DFT results

| compound | symmetry | functional | result |
|---|---|---|---|
| CaLaAg₂ | Fm3̄m | DFT-r2SCAN | elastic constant (C11) 71.5 GPa; elastic constant (C12) 39.5 GPa; elastic constant (C44) 23.0 GPa |
| C₂H₃BF₄LiN | P2₁/c | r2SCAN+rVV10 shifted to the HSE06 gap | refractive index at long wavelengths 1.43; electronic permittivity 2.04; refractive index at 589 nm 1.44; birefringence at long wavelengths 0.096; birefringence at 589 nm 0.102; Abbe number 73 |
| Li3PS4 | Pmn21 | DFT-r2SCAN | electrons per atom (filled shells, P 3p) 2.8; electrons per atom (filled shells, S 3p) 4.9; band centre from the valence band top (filled shells, S 3p) -1.81 eV |
| Hf2Ni2AlBi | I-42d | DFT-r2SCAN | electron density of states mass 0.77 m_e; effective density of conduction states at 300 K 1.7e+19 per cm³; distance to the next conduction band 0.00 eV; hole mass 1.1 m_e; hole density of states mass 3.8 m_e; effective density of valence states at 300 K 1.8e+20 per cm³ |
| LiTl₃S₂ | C2/m | r2SCAN+rVV10 | mean Bader charge (Li) 0.88 e; mean Bader charge (Tl) 0.48 e; mean Bader charge (S) -1.15 e |
| Tl₆In₃Br₁₄ | P3 | DFT-HSE06 | calculated least direct gap 0.93 eV; calculated band gap with spin-orbit coupling 0.87 eV |
| hcp Tm | P6₃/mmc | DFT-r2SCAN | net moment without 4f moments 0.59 μB per formula unit; magnetisation without 4f moments 0.23 T; spin polarisation at Fermi level percent without 4f moments -4 |
| Cs₂NbSCl₅ | I4mm | r2SCAN+rVV10 shifted to the HSE06 gap | refractive index at 589 nm (across c) 1.96; refractive index at 589 nm (along c) 2.20 |